First-principles data

Crystal, Space group, Case, Theory, Result
tetragonal V2Pd, P4/nmm, -, PET-OMat-S (machine-learned potential), bulk modulus 173 GPa
orthorhombic Ti2TaWMo2Co2, Pmm2, superlattice with 2/2 periodicity, MACE-MPA-0 (machine-learned potential), volume 15.0 Å³/atom
tetragonal ReB, I41/amd, -, GGA-PBEsol, volume 10.0 Å³/atom
orthorhombic AgNi, Cmmm, -, EAM (force field), bulk modulus 114 GPa